DFT results

Within HSE06 + SOC, mobile electrons in Ag2MgSiSe3S (space group Cm) is found to have a 600 K Seebeck coefficient when doped to 1e+18 carriers per cubic centimeter of -376 μV K⁻¹, a 600 K Seebeck coefficient when doped to 1e+19 carriers per cubic centimeter of -190 μV K⁻¹ and a 600 K Seebeck coefficient when doped to 1e+20 carriers per cubic centimeter of -60 μV K⁻¹. Hole transport in MgTi2O5 (space group C2/c) was studied in HSE06 + SOC, where its 600 K Seebeck coefficient when doped to 1e+18 carriers per cubic centimeter equals 788 μV K⁻¹, its 600 K Seebeck coefficient when doped to 1e+19 carriers per cubic centimeter equals 589 μV K⁻¹, its 600 K Seebeck coefficient when doped to 1e+20 carriers per cubic centimeter equals 392 μV K⁻¹ and its 600 K Seebeck coefficient when doped to 1e+21 carriers per cubic centimeter equals 204 μV K⁻¹. Within HSE06 + SOC, hole transport in Cd4ZnTe5 (space group R3m) is found to have a 600 K Seebeck coefficient when doped to 1e+18 carriers per cubic centimeter of 539 μV K⁻¹, a 600 K Seebeck coefficient when doped to 1e+19 carriers per cubic centimeter of 344 μV K⁻¹, a 600 K Seebeck coefficient when doped to 1e+20 carriers per cubic centimeter of 168 μV K⁻¹ and a 600 K Seebeck coefficient when doped to 1e+21 carriers per cubic centimeter of 57 μV K⁻¹. Within r²SCAN + SOC, holes in Al5C3N (space group P63mc) (remark: The undoped crystal's own electrons and holes change the coefficient by 10 μV/K or more up to 10¹⁸ per cm³ at 900 K, and the second set's often at heavier doping and lower temperature too. Those values hang on the gap, and on giving electrons and holes the same relaxation time. r2SCAN usually makes a gap too narrow. HSE06 gives these bands a gap of 1.62 eV) is found to have a 600 K Seebeck coefficient when doped to 1e+18 carriers per cubic centimeter of 723 μV K⁻¹, a 600 K Seebeck coefficient when doped to 1e+19 carriers per cubic centimeter of 525 μV K⁻¹, a 600 K Seebeck coefficient when doped to 1e+20 carriers per cubic centimeter of 326 μV K⁻¹ and a 600 K Seebeck coefficient when doped to 1e+21 carriers per cubic centimeter of 124 μV K⁻¹.